{"formula": "AuNiTe2", "sg": "R-3m", "xc": "AM05", "density of states within about 0.2 eV of the Fermi level [states/eV per atom]": 0.615, "mean Fermi velocity [10⁵ m/s]": 6.957}